Simulation summary

[hybrid DFT (HSE06)] V6WMo (Amm2): density of states within about 0.2 eV of the Fermi energy = 1.004 states/eV per atom
[DFT-PBEsol] Ca2ThS4 (Cmmm, #65): ΔHf = -2.05 eV atom⁻¹
[DFT (r2SCAN)] Cs3ClBr2 (P-3m1): average volume per atom = 46.9 Å^3/atom
[DFT-PBEsol] ordered Cd0.5Hg0.5C2N2S2 (I-4, #82): static dielectric constant = 5.8